Simulation summary

DFT-PBEsol run on Hf3Zn2Pb [P4/mmm] finished: density of states within about 0.4 eV of the Fermi energy = 0.701 states/eV per atom
r2SCAN+SOC run on Zr6AuSn2 [P31m] finished: density of states within about 0.4 eV of the Fermi energy = 0.892 states/eV per atom
BEEF-vdW run on ordered Hf0.375Ti0.625N [No. 166], O substitutional on N (ON) (site 3 of 4), 12.5% O finished: density of states within about 0.4 eV of the Fermi energy = 0.421 states/eV per atom
hybrid DFT (HSE06) run on Mg2Pd5Au5 [No. 12], neutral missing Mg atom (VMg), 36-atom cell finished: density of states within about 0.4 eV of the Fermi energy = 0.256 states/eV per atom
hybrid DFT (HSE06) run on Mg3Ga [No. 59], neutral missing Mg atom (VMg) (site 1 of 2), 32-atom cell finished: density of states within about 0.4 eV of the Fermi energy = 0.298 states/eV per atom
DFT-PBEsol run on BaRh2GaAs [No. 107], Bi substitutional on As (BiAs), 1 in 5 finished: density of states within about 0.4 eV of the Fermi energy = 0.388 states/eV per atom
DFT-PBEsol run on TiNb15 [No. 221], neutral missing Nb atom (VNb) (site 1 of 4), 32-atom cell finished: density of states within about 0.4 eV of the Fermi energy = 1.304 states/eV per atom
DFT (r2SCAN) run on Ni3Sn4 [R-3m], neutral Ni vacancy (next to 2 Ni and 6 Sn), 28-atom cell finished: density of states within about 0.4 eV of the Fermi energy = 0.390 states/eV per atom
OFR2 run on Mg3Pd12Ag [No. 123], neutral missing Pd atom (VPd) (site 2 of 5), 32-atom cell finished: density of states within about 0.4 eV of the Fermi energy = 0.849 states/eV per atom
DFT-PBEsol run on Mg14GaSn [No. 38], neutral H interstitial (H_i), 32-atom cell finished: density of states within about 0.4 eV of the Fermi energy = 0.383 states/eV per atom
DFT (r2SCAN) run on Hf3AlP [Cmcm] finished: density of states within about 0.4 eV of the Fermi energy = 0.593 states/eV per atom
hybrid DFT (HSE06) run on YScAgIn [No. 216], neutral missing Ag atom (VAg), 32-atom cell finished: density of states within about 0.4 eV of the Fermi energy = 0.517 states/eV per atom
r2SCAN+SOC run on TaMoSiC3 [No. 156], N substitutional on C (NC) (next to 3 Mo and 1 Ta), 1 in 12 (remark: doubtful: the average over energy may be far from the value at the Fermi level itself, and can even change the other way) finished: density of states within about 0.4 eV of the Fermi energy = 0.395 states/eV per atom
BLYP run on Sr4Pt3Ga [No. 25], neutral missing Sr atom (VSr) (next to 6 Pt), 32-atom cell finished: density of states within about 0.4 eV of the Fermi energy = 0.462 states/eV per atom
DFT (r2SCAN) run on CaCu2GaGe [No. 44], neutral missing Ge atom (VGe), 25-atom cell finished: density of states within about 0.4 eV of the Fermi energy = 0.373 states/eV per atom
hybrid DFT (HSE06) run on Ag2CuSiS4 [No. 82], neutral missing Ag atom (VAg) (site 1 of 2), 32-atom cell (remark: doubtful: the average over energy may be far from the value at the Fermi level itself, and can even change the other way) finished: density of states within about 0.4 eV of the Fermi energy = 0.537 states/eV per atom